Calculated properties

formula & symmetry & case & theory & result \\
\hline
tetragonal ordered Ge0.2Si0.8C & I-4m2 & Si_Ge^0 defect, vs. pure elements, 50 atoms/cell & PET-OMat-S (machine-learned potential) & defect formation enthalpy ΔH_f -1.34 eV \\
orthorhombic AlBN2 & Amm2 & - & HSE06@PBE & calculated bandgap energy 4.15 eV \\